Calculated properties

When the reaction Ni(acac)2* → Ni(acac)* + acac* on Al/Ni-terminated NiAl(110) precovered with 1.2 acac per nm² (1.64 nm² cell, acac: acetylacetonate) is calculated with rev-vdW-DF2 (remark: this method missed its lab check on clean surfaces' barriers; the barrier may be far too high, as the path may not begin at the reactant's lowest pose; the path may rise further; only an estimate, as no saddle converged), the forward barrier Ea,fwd, referenced to the adsorbed reactant is 0.89 eV and the apparent activation energy relative to the gas-phase reactant is -1.33 eV. When the etch step *Ru + *O → RuO(g) (the Ru is an adatom, and takes O from the terrace) on Ru(10-10) with its terrace covered by 1.1 O per nm² (lateral cell area of 0.92 nm²) is calculated with RPBE//r²SCAN+rVV10 (remark: not checked against measurements; its electronic state is in doubt; r2SCAN+rVV10's magnetism here may be an artefact; the open-shell product is less sure), the overall activation barrier including product desorption (maximum energy increase from any state to a subsequent one) is 5.22 eV. When gaseous SiCl3(OMe) (name: trichloro(methoxy)silane) is calculated with binary-encounter-Bethe (BEB) theory on G0W0 levels//ωB97X-D3(BJ) (remark: not checked against measurements), the total EI cross section (100 eV) is 16.3 Å², the total EI cross section (200 eV) is 12.9 Å², the total EI cross section (500 eV) is 7.47 Å² and the total EI cross section (1000 eV) is 4.51 Å². We ran PBEsol ΔSCF on r²SCAN+rVV10 geometries on an N atom (in C6H16N2Ti; bonded to 2 C and Ti; one of 2 alike) of the adsorbed product of the step O-H* + O-Ti(NEtMe)3* → (O)2Ti(NEtMe)2* + HNEtMe (earlier: Ti(NEtMe)4 binds at O-H and loses NEtMe as HNEtMe) on hydroxyl-covered anatase TiO2(001) with a terminal OH density of 4.7 × 10¹⁴ cm⁻² (at a coverage of 0.78/nm²) (remark: its lab check passed, but had no case like this; the real surface's full reconstruction is left out; the product may have lower forms) and found that its N 1s BE (vs. E_vac of the adsorbate-free surface, one-point calibration to experiment) is 403.24 eV. When a Hf atom (bonded to 4 Cl, and to 2 N of the surface) of intact adsorbed HfCl4 on beta-Si3N4 (10-10) (clean surface) (at a coverage of 0.76/nm²) is calculated with PBEsol ΔSCF on r²SCAN+rVV10 geometries (remark: its lab check passed, but had no case like this; partly dissociated, with a bond stretched by over 18%; its calibration, in a metal, may not carry over; at best metastable, as a reacted form is lower; less sure, as electrons probably drifted into a level that the hole pulls down; less sure for a transition metal in a compound), the Hf 4f7/2 BE (vs. E_vac of the adsorbate-free surface, one-point calibration to experiment) is 23.63 eV. When an O atom (bonded to 2 In and 1 Zn; 3.29 Å from the defect) at an O vacancy holding two H (charge 0; as two H on metals; the missing O was bonded to 2 In and 1 Zn; nearest metals Zn at 2.0 Å, In at 2.1 Å, Zn at 2.9 Å, In at 3.1 Å and Zn at 3.4 Å) in amorphous In-Ga-Zn oxide (In:Ga:Zn = 2:1:2) is calculated with HSE06 on r²SCAN geometries (remark: such values missed their lab check; a learned potential made the glass; includes a lasting rearrangement of the glass; the sign means little, as η is near 1), the ¹⁷O C_Q is -3.47 MHz. We ran DFT-HSE06 on Mn on the Al site (Mn_Al) in wurtzite AlN [P63mc] (charge +1, spin 3/2, about Cs symmetry, nucleus: Al with 4 N at 1.87 to 1.94 Å, 3.05 Å from the atom with the most spin, mean of 2 alike) (remark: the isotropic part lacks core polarization) and found that its isotropic component of the aluminum-27 hyperfine interaction is 3.57 MHz and its b(²⁷Al) = (A∥ − A_iso)/2 is 0.81 MHz. When a substitutional As dopant next to a single vacancy (As_Ge–Vac_Ge) in α-Ge (overall spin moment 1 μB when the defect charge is 0, 0 μB when it is -1) is calculated with HISS (remark: the spin is unsure; a lower electronic state was found; such values missed their lab check), the emission linewidth at 0 K for electron capture by the 0 charge state is 0.10 eV and the emission linewidth at 0 K for hole capture by the -1 charge state is 0.10 eV.